gas-phase dissociative ionization e⁻ + Mo(NtBu)F → Mo(NtBu)⁺ + F + 2 e⁻
functional: ωB97M-V//ωB97X-D3(BJ)
remark: not checked against measurements
thermochemical threshold Eth(0 K): 12.19 eV

monoclinic HfO2, substitutional Cr on the Hf site (Cr_Hf), spin magnetic moments of 3 and 4 μB in charge states -1 and -2, respectively
functional: r2SCAN + one-dimensional multiphonon theory with HSE06 coupling
remark: one vibration describes it poorly; the host also self-traps holes; from an extrapolated curve; other routes probably dominate; such values missed their lab check badly, and real capture can be far faster
direct nonradiative multiphonon hole capture cross section at room temperature, initial charge state -2: 2.4e-23 cm²

F-covered TaSi2(10-12) surface with Si termination (atomic F adlayer), surface cell area 1.53 nm²
functional: rev-vdW-DF2
remark: not checked against measurements
adlayer formation energy per adsorbate at 0.7/nm², with gas-phase F2 as the reference state: -3.91 eV
adlayer formation energy per adsorbate at 2.0/nm², with gas-phase F2 as the reference state: -3.90 eV
adlayer formation energy per adsorbate at 5.9/nm², with gas-phase F2 as the reference state: -3.92 eV

bare (0001) face of ruthenium, inhibitor layer of methanethiol (bound by MeSH → CH3S* + ½ H2), surface cell area 1.57 nm², 0.6 molecules nm⁻²
functional: r2SCAN+rVV10
average length of the S–Ru bonds anchoring the molecules to the surface: 2.29 angstrom
mean charge of a molecule's largest adsorbed fragment from Bader analysis: -0.25 e
change in cell dipole moment relative to the uninhibited surface, positive with the positive end outward: 0.47 e Å

sublimation Zr2(acac)2(OiPr)6(s) → Zr2(acac)2(OiPr)6(g), P-1 molecular crystal with 1 formula unit in the primitive unit cell
functional: rev-vdW-DF2
remark: this method missed its lab check on differences between like compounds; probably too high, as the crystal has no thermal expansion or disorder; the volume may be wrong, to judge by measurements
molar sublimation entropy Δ_subS_m(298 K, 1 bar): 339 J/(mol K)

one Xe atom on free-standing monolayer h-BN with a six-atom hole (one ring) whose 6 rim atoms each carry one H
functional: transition-state theory on HSE06-D3(BJ) on r2SCAN+rVV10 geometries
remark: not checked against measurements; rough, by a factor of ten or more; no tunnelling
log10(rate/s⁻¹) for single-pore barrier crossing from the gas (p = 1 bar, T = 25 °C): -44.1
log10(rate/s⁻¹) for single-pore barrier crossing from the gas (p = 1 bar, T = 400 °C): -16.3

bare W(110), Mo(CO)6 adsorbed on a full inhibitor layer of iodoethane (bound by EtI → C2H4* + I* + ½ H2; 2.7 per nm²), less one molecule per cell,, 1.48 nm² cell, gas at 10 Pa
functional: transition-state theory on r2SCAN+rVV10
remark: not checked against measurements; the reference layer relaxed to a lower form; with estimated vibrations
log10 θeq of the intact molecule at 250 °C, neglecting reactions: -8.9

Si(111) covered by 1 ML H (one per top Si atom), etch step H2O2(g) → H2O (near the surface, with no covalent bond to it) + O (on its neighbour Si and the site's own Si), with the surface's Si-Si (the named bond) parted (the first reaction of H2O2 near the Si-Si back bond of (*Si)3SiF), 1.15 nm² surface cell
functional: transition-state theory on RPBE//r2SCAN+rVV10
remark: r2SCAN+rVV10 missed its lab check on barriers; another bond may react more easily
log10 of the rate per vacant site in s⁻¹ for barrier crossing from the gas phase, 1 Torr and 25 °C: -14.6
log10 of the rate per vacant site in s⁻¹ for barrier crossing from the gas phase, 1 Torr and 250 °C: -7.6
log10 of the rate per vacant site in s⁻¹ for barrier crossing from the gas phase, 1 Torr and 600 °C: -3.7

one Al atom on defect-free freestanding single-layer 1H-NbS2, activated state for permeation through the membrane
functional: rev-vdW-DF2
out-of-plane distance from the center plane of the sheet: 0.04 angstrom
Al Bader charge: 2.13 e
local magnetic moment on the Al atom from Hirshfeld partitioning: 0.00 Bohr magnetons
net spin magnetization: 0 Bohr magnetons
shortest Al–S distance d_min: 2.23 angstrom
shortest Al–Nb distance d_min: 2.72 angstrom

elementary step CH3C(CH2)OH* + * → CH3C(CH)OH* + H* on Cu(111)
functional: RPBE//rev-vdW-DF2
Ea,app (from the gas-phase reactant): 1.55 eV

P6_3mc GaN with a substitutional Si_Ga concentration of 9.2×10²⁰ cm⁻³ (2.08% of Ga sites), non-SOC calculation, ordered array of neutral impurities, host at its undoped r2SCAN lattice constants
functional: DFT-r2SCAN
remark: not checked against measurements
band velocity at the Fermi surface normalized to the undoped band's (corrected for the dopant array's band folding): 0.99
retained spectral weight (unfolded band, Fermi surface): 99 %
silicon admixture in the band at the Fermi energy: 0.5 %
site-projected band weight at the Fermi surface (replaced atom, before doping): 0.7 %

GaN (space group P63mc, no. 186), wurtzite, uniaxial compression along [0001], all other stress components relaxed
functional: DFT-r2SCAN
min. Ga-N distance at max. stress (neighbors defined at zero strain): 1.91 angstrom
d_max(Ga–N) at peak stress over pairs that are neighbors at zero strain: 1.94 angstrom

the reaction SiI4* → SiI3* + I* on Si-terminated CoSi2(111)
functional: harmonic transition-state theory on r2SCAN+rVV10//rev-vdW-DF2
remark: the same calculation in rev-vdW-DF2 missed its lab check on barriers
log₁₀ of the forward rate constant kf (s⁻¹) at 200 °C: 10.4
log₁₀ of the forward rate constant kf (s⁻¹) at 300 °C: 10.8
log₁₀ of the forward rate constant kf (s⁻¹) at 400 °C: 11.1
log10 of the backward rate constant in site⁻¹ s⁻¹ at 300 °C and unit coverages: -5.0
log10 γ at 300 °C, γ = reaction probability per gas-surface collision: -0.6

Mo2C (space group Pbcn, no. 60), r²SCAN geometry, a < c < b setting
functional: HSE06 + Boltzmann transport with a constant mean free path
remark: the same calculation in r2SCAN missed its lab check
apparent carrier conc. n_Hall at 295 K (from magnitude of avg. RH): 5.91 ×10²² cm⁻³
Hall-effect mobility at 295 K per nm of carrier mean free path: 0.977 cm² V⁻¹ s⁻¹

oxygen interstitial (O_i) in amorphous In-Ga oxide with In:Ga = 1:2, at a site where it rests at charge 0 as a peroxide ion, with O bonded to Ga at 2.01 Å, Ga at 2.10 Å, In at 2.45 Å, and O bonded to Ga at 1.94 Å, In at 2.33 Å, Fermi level at the conduction band minimum, against ½O2
functional: DD-PBE0
remark: a learned potential made the glass; not checked against measurements, and a related check on crystals missed; one site in one model
formation energy in charge state 0: 0.88 eV
formation energy in charge state -2: -2.32 eV

RbHg2 (space group Imma, no. 74), r2SCAN-optimized geometry with lattice parameters a < b < c
functional: DFT-HSE06
Sharvin conductance per unit area through the (001) plane: 0.298 ×10¹⁵ S/m²
Sharvin conductance per unit area through the (100) plane: 0.375 ×10¹⁵ S/m²
Sharvin conductance per unit area through the (010) plane: 0.366 ×10¹⁵ S/m²
Sharvin conductance per unit area through the (110) plane: 0.369 ×10¹⁵ S/m²
Sharvin conductance per unit area through the (101) plane: 0.346 ×10¹⁵ S/m²
Sharvin conductance per unit area through the (011) plane: 0.328 ×10¹⁵ S/m²

α-Al2O3 (space group R-3c, no. 167), substitutional Pt on the Al site (Pt_Al), defects of charge +1 at 1 × 10²⁰ cm⁻³, no scattering by free electrons or holes
functional: PBEsol (partly with r2SCAN force constants) + T-matrix and Boltzmann transport
remark: the same calculation in r2SCAN missed its lab check on dopants that give free carriers; the defect's scattering is probably a little low
phonon thermal conductivity normal to the c-axis at room temperature: 24.0 W/m·K
κL ∥ c at room temperature: 24.2 W/m·K

entrance-channel complex of the gas-phase SiH4 + O → SiH3 + OH abstraction, multiplicity = 3
functional: ωB97X-D3(BJ)
r_Si–H (bond cleaved in the reaction): 1.48 angstrom
MBO of the Si–H bond that breaks in the reaction: 0.96
O-H bond distance (bond that forms during the reaction): 3.17 angstrom
Mayer bond order of the O–H bond formed in the reaction: 0.00

w-AlN with 6.25% Zr and 2.08% compensating vacancies on the cation sublattice, (0001) epitaxial film, +2% biaxial strain, alloy modeled by one Al44Zr3N48 SQS
functional: HSE06 on r2SCAN+rVV10 geometries
remark: this method missed its lab check
calculated band-gap energy (counting any defect levels): 3.75 eV

acid dissociation equilibrium [Ga(NH3)(H2O)5]³⁺ ⇌ [Ga(NH3)(OH)(H2O)4]²⁺ + H⁺ in water
functional: LC-ωPBE-D3(BJ)/SMD//B3LYP-D4 with no outer waters and a literature proton hydration energy
remark: the same calculation in ωB97M-V/SMD missed its lab check; the method's mean absolute error on like measurements is 4.1 log units
acid ionization constant (pK_a) at 25 °C: -1.7

4H-SiC (space group P63mc), B on C's site next to interstitial F, in its lowest form at each charge
functional: DFT-HSE06
remark: not checked against measurements
lowest of the three principal elastic dipole components, charge +2, Fermi level pinned to the VBM (positive = lattice dilation): 5.8 eV
intermediate principal value of the force dipole tensor (elastic dipole, positive for dilation of the crystal) in the +2 charge state, EF at the valence band top: 22.6 eV
highest principal component of the elastic dipole tensor, P_max (charge state +2, Fermi level at the valence band maximum, positive for expansion of the host): 29.5 eV

decomposition of adsorbed Ti(NH2)Br3 to adsorbed TiBr3 and adsorbed NH2 on N/Ti-terminated TiN(100)
functional: harmonic transition-state theory on RPBE//rev-vdW-DF2
log₁₀ of the forward rate constant kf (s⁻¹) at 200 °C: -2.9
log₁₀ of the forward rate constant kf (s⁻¹) at 300 °C: 0.0
log₁₀ of the forward rate constant kf (s⁻¹) at 400 °C: 2.1
log10 of the backward rate constant in site⁻¹ s⁻¹ at 300 °C and unit coverages: 9.7

reaction Me-amd* → CH3NC(CH2)NCH3* + H* on Si-terminated MnP-type RhSi(011) (axes b < a < c), Me-amd: N,N'-dimethylacetamidinate
functional: RPBE//rev-vdW-DF2
remark: not checked against measurements
reaction energy for separately adsorbed reactants and products: 1.05 eV

SiHCl(ads) on hex. MoSi2(10-11) (Si-term.)
functional: RPBE//rev-vdW-DF2
remark: the same calculation in rev-vdW-DF2 missed its lab check
ΔEf (vs. SiH4(g), HCl(g), H2(g)): -1.06 eV